Rb2VO2(AsO4) (P2_1) by r²SCAN → bulk modulus 17 GPa
NaBiTi2O6 (Pmc2_1) by r²SCAN → formation energy -2.65 eV/atom
NaMgP (P4/nmm) by HSE06 → net magnetic moment 0.00 μB/atom
LuMgCo4 (F-43m), double counting: fixed, kelvin: 600 by PBEsol+DMFT at 600 K with a fixed double counting, paramagnetic → paramagnet's gap by DMFT 0.0 eV, mass enhancement by DMFT 2.0, electronic heat capacity coefficient γ by DMFT, per formula unit 65.8 mJ/(mol K²), paramagnet's largest lasting local moment along one axis by DMFT 0.5 μB, largest instantaneous local moment along one axis by DMFT 1.52 μB
1T-TiTe2 (P-3m1) by GGA-PBE → net magnetic moment 0.00 μB/atom
Fe2SnBr8 (C2/m) by r²SCAN+U+rVV10 → largest atomic moment 3.84 μB, magnetisation 0.00 T, lead of parallel spins over the best other order -21 meV per magnetic atom
hollandite RbRu4O8 by r²SCAN+rVV10 → density 6.65 g/cm³, energy above competing phases -37 meV/atom, cohesive energy 5.17 eV/atom, states at Fermi level 0.30 per eV per atom
double perovskite Mn2FeSbO6 by r²SCAN+U → largest atomic moment 4.20 μB